Formula, Space group, observed, Method, Result
Li2MnVO4, Imma, -, r2SCAN+U, density 4.08 g/cm3; signed distance to the hull of all other phases (positive above) 77 meV atom⁻¹
Pt3RuMn4, I4/mmm, -, PBE, density 13.31 g/cm3; signed distance to the hull of all other phases (positive above) 30 meV atom⁻¹; E_coh 5.20 eV/atom; total DOS at the Fermi energy 0.54 per eV per atom
CrFe3O6, C2, -, r2SCAN+U, density 4.86 g/cm3; signed distance to the hull of all other phases (positive above) 44 meV atom⁻¹
Si2H5Cl, Cmc2_1, -, r2SCAN+D4, density 1.20 g/cm3; signed distance to the hull of all other phases (positive above) 35 meV atom⁻¹
TaKS3, Pna2_1, -, r2SCAN+rVV10, density 4.23 g/cm3; E_coh 4.99 eV/atom
CsTaTe3, Cmc21, -, r2SCAN, density 6.20 g/cm3; signed distance to the hull of all other phases (positive above) -81 meV atom⁻¹; total DOS at the Fermi energy 0.26 per eV per atom
tetragonal barium tetrafluorostannate, -, "density 5.15 g/cm³ (tetragonal, X-ray density)", r2SCAN+rVV10, density 5.49 g/cm3; signed distance to the hull of all other phases (positive above) -40 meV atom⁻¹; E_coh 4.93 eV/atom
Re2TaTe3, Pm, -, r2SCAN+rVV10, density 9.46 g/cm3; E_coh 5.51 eV/atom